slab model of the monoclinic Hf₀.₅Zr₀.₅O₂ (1̄01) surface (P21/c, free-standing, 8 cation layers), Hf and Zr on alternating planes, each surface covered with 3 HF per 35 Å² cell; one-shot HSE06 on r2SCAN+rVV10 orbitals and geometries (remark: not checked against measurements; sensitive to the arrangement of H; the k-mesh can miss a band edge); electron affinity (from the bulk band edge, mean of both faces): 3.34 eV
amorphous In-Ga-Zn-O (In:Ga:Zn = 4:1:1), O atom (bonded to 2 In and 1 Zn at 1.94 to 2.07 Å), pristine structure from quench run 1; r2SCAN meta-GGA (remark: such values missed their lab check; a learned potential made the glass); quadrupole coupling C_Q of ¹⁷O: 1.74 MHz; field-gradient asymmetry η: 0.39
brookite TiO₂ with 2 Y substituting for Ti and 1 O vacancy per 8 formula units, energetically preferred among sampled configurations, mechanically free; HSE06 on r2SCAN+rVV10 geometries (remark: the same calculation in r2SCAN+rVV10 missed its lab check; the brookite cell is partly reconstructed; these methods wrongly put other TiO2 phases below rutile; the brookite cell's phonons weren't tested); energy relative to the rutile phase: -129.2 meV per formula unit
Os-for-Pt substitution in a freestanding 1T-phase PtSe₂ monolayer; dielectric-dependent range-separated hybrid r2SCAN; most stable charge with Fermi level in mid gap: 0.00 e; highest stable charge: 1 e; lowest stable charge: -1 e
gas-phase reaction Ru(allyl)2(CO)2 + NH3 → Ru(allyl)(NH2)(CO)2 + propene; r2SCAN-D4//PBE0-D3(BJ) (remark: not checked against measurements; the saddle lies below the separated products; the barrier from the reactants' complex may be much higher); activation enthalpy at 298 K (one step, from separated reactants): 45.2 kJ/mol
gas-phase reaction GaEtCl2 → GaHCl2 + C2H4; PBE0-D3(BJ) (remark: the same calculation in ωB97M-V missed its lab check); activation enthalpy at 298 K (one step): 194.1 kJ/mol; activation entropy at 298 K and 1 bar (one step): -19 J/(mol K)
(110) surface of silicon with every outermost atom terminated by a single hydrogen atom, etch step (*Si)(*SiH)2SiH + HCl(g) → (*Si)(*SiH)2SiCl + H2(g) (HCl replacing H), lateral cell size: 1.25 nm²; HSE06-D3(BJ)//r2SCAN+rVV10 (remark: its k-points omit Γ, so the gap may be too wide); lowest unoccupied level of the slab (after the step, with any gaseous product gone, relative to vacuum): -3.20 eV
Al(CH3CH(CH2)CH3)3 adsorbed on Al/Ni-terminated NiAl(110) precovered with 3.0 (Cp) per nm², periodic surface cell of 1.64 square nanometres; optB88-vdW//rev-vdW-DF2 (remark: the same calculation in rev-vdW-DF2 missed its lab check on clean surfaces; it may split as it lands; an adsorbed state may be short-lived; it binds differently on the clean surface); change in adsorption energy from the clean surface (positive if weaker): -0.03 eV
reaction C2* → 2 C* on Si-terminated TiSi(210) (axes b < c < a); r2SCAN+rVV10//rev-vdW-DF2 (remark: not checked against measurements; the surface itself rearranges); reaction energy (each species adsorbed separately): 1.05 eV
HCOOH* → CHOH* + O* on Rh(111) already carrying 9.9 × 10¹⁴ CO/cm², periodic surface cell of 1.01 square nanometres; optB88-vdW//rev-vdW-DF2 (remark: the same calculation in rev-vdW-DF2 missed its lab check on clean surfaces' barriers; the barrier may be too high, as the path starts above the reactants' lowest state; the clean surface's value is doubtful); energy of the transition state less that on the clean surface, both relative to the gas: 0.78 eV
the gas-phase dissociative electron attachment e⁻ + MoO2Cl(NEtMe) → MoO2(NEtMe)⁻ + Cl; B2GP-PLYP-D3(BJ)//ωB97X-D3(BJ) (remark: not checked against measurements); thermochemical threshold energy at 0 K: 3.06 eV
isolated Co⁰–Sn⁰ atom pair, for the lowest-energy unrestricted determinant found; scalar-relativistic r2SCAN; net number of unpaired spins (0.3 Å apart): 1; net number of unpaired spins (0.35 Å apart): 3; net number of unpaired spins (0.4 Å apart): 1; net number of unpaired spins (0.45 Å apart): 3; net number of unpaired spins (0.5 Å apart): 3; net number of unpaired spins (0.6 Å apart): 1
the gas-phase reaction HfF3 → HfF2 + F; PBE0-D3(BJ) (remark: not checked against measurements); bond dissociation enthalpy at 298 K: 649.1 kJ/mol; reaction entropy at 298 K and 1 bar: 128 J/(mol K)
reaction Cu(acac)* + O* → Cu* + CH3C(O)2CHC(CH3)O* on Cu(111), acac: acetylacetonate; RPBE//rev-vdW-DF2 (remark: this method puts whole depositions too far uphill); reaction energy (each species adsorbed separately): 1.58 eV
a free-standing (10-10) film of 2 cation layers cut from wurtzite (P63mc) ZnO, bare; PBEsol on r2SCAN+rVV10 geometries (remark: not checked against measurements; the film left that phase as it relaxed, and what it became depends on the search); excess energy per surface area (mean of both faces, relative to the crystal): 0.912 J/m²; energy relative to the bulk wurtzite (P63mc) phase: 478.3 meV per cation; magnitude of the difference between its faces' vacuum levels: 0.00 eV
HfO₂:Al (Pca2₁, 6.25% cation-site substitution, 1.56% of O sites vacant for charge balance), film constrained in plane to the (111) net of the polar phase, biaxially strained by -1%, own lowest-energy orientation, alloy modeled by one Hf₃₀Al₂O₆₃ SQS; r2SCAN meta-GGA (remark: not checked against measurements); shortest edge of the pseudocubic cell: 4.999 Å; middle edge of the pseudocubic cell: 5.023 Å; longest edge of the pseudocubic cell: 5.224 Å